DFT results

Within PBEsol, Sc3Cu3SiGe2 (10-10) [P-62m] (11.1 Å thick layer) is found to have a density of states within about 0.2 eV of the Fermi level of 0.343 states/eV per atom.
Within PBEsol, Au2AgSn4 (10-11) [R-3m] (3.9 Å thick layer) is found to have a density of states within about 0.2 eV of the Fermi level of 0.541 states/eV per atom.
Mg2Pd3Sb [P-3m1] was studied in PBEsol, where its density of states within about 0.2 eV of the Fermi level equals 0.359 states/eV per atom, its shear modulus (Hill average) equals 35.71 GPa, its Young's modulus (Hill average) equals 97.16 GPa, its elastic constant C11 equals 182.4 GPa, its elastic constant C12 equals 84.88 GPa and its elastic constant C13 equals 76.82 GPa.
Within LDA, VCr (110) [Imma] (4.7 Å thick layer) is found to have a density of states within about 0.2 eV of the Fermi level of 1.238 states/eV per atom.